Simulation summary

- Ru(0001)-(1×1)-H with H in all fcc hollows, C atom (in C6H12; bonded to H and 2 C, and to Ru of the surface; C-C 1.49 to 1.54 Å, C-surface Ru 2.17 Å) of reacted 3-hexyne (turned into C6H11 (with H from the slab, on H and Ru)), coverage 0.99 per nm²: PBEsol ΔSCF on r²SCAN+rVV10 geometries (remark: not checked against measurements; other products may be lower) core-level C 1s binding-energy shift (relative to C bonded to 2 C in gaseous hexyne, after adding the adsorbate-free surface's work function) -1.14 eV
- bare amorphous InGaZnO4, C atom (bonded to 3 H and C) of intact adsorbed Pt(MeCp)Me3, coverage 0.86 per nm²: HSE06 ΔSCF on r²SCAN+rVV10 geometries (remark: not checked against measurements; one small patch, and a learned potential made the glass) core-level C 1s binding-energy shift (relative to C bonded to 3 H and C in gaseous Pt(MeCp)Me3) 0.39 eV
- hydroxylated (-111) surface of monoclinic HfO2 with 2.3 terminal and 2.3 bridging OH groups per nm², C atom (in C13H17Hf; bonded to H, 2 C and Hf; one of 8 alike) of the adsorbed product of the step O-H* + Hf(MeCp)2Me(OMe) → O-Hf(MeCp)2Me* + MeOH, coverage 0.76 per nm²: PBEsol ΔSCF on r²SCAN+rVV10 geometries (remark: not checked against measurements; the product may have lower forms) core-level C 1s binding-energy shift (relative to C bonded to H, 2 C and Hf in gaseous Hf(MeCp)2Me(OMe), 1.42, 1.42 and 2.50 Å from its heavy neighbours) -0.32 eV
- clean Mo(110) surface, C atom (bonded to H and 2 N, and to Mo of the surface) of intact adsorbed imidazole, coverage 0.89 per nm²: r²SCAN ΔSCF on r²SCAN+rVV10 geometries (remark: not checked against measurements) core-level C 1s binding-energy shift (relative to C bonded to H and 2 N in gaseous imidazole, after adding the adsorbate-free surface's work function) -2.13 eV, initial-state part of the C 1s shift (relative to C bonded to H and 2 N in gaseous imidazole, after adding the adsorbate-free surface's work function) 1.05 eV, final-state (screening) part of the C 1s shift (relative to C bonded to H and 2 N in gaseous imidazole, after adding the adsorbate-free surface's work function) -3.18 eV